Simulation summary

Task: estimate the PBE result for Cu substituting for Ge in WMoGeSi3 (Amm2) (1 in 6).
Answer: lattice constant a 4.581 Å, lattice constant b 4.582 Å, lattice constant c 8.010 Å, mean distance from the doped site to its 10 nearest neighbours 2.624 Å and change in volume per atom -0.329 %

Task: estimate the WC result for the (111) surface of fcc Ru (d_slab = 6.5 Å) (remark: doubtful: it includes the strain energy of another functional's geometry).
Answer: surface energy 2.59 J/m2

Task: estimate the r2SCAN result for Li3AgAuF5 (Imm2) (remark: doubtful: it includes the strain energy of another functional's geometry).
Answer: formation energy -2.18 eV/atom

Q: What does SevenNet-0 (machine-learned potential) give for a Si substitutional on Sb (Si_Sb) in In3AsSb2 (Cm) (+2.25% biaxial strain in the (001) plane, 1/10 doping)?
A: The substitution energy is 0.82 eV.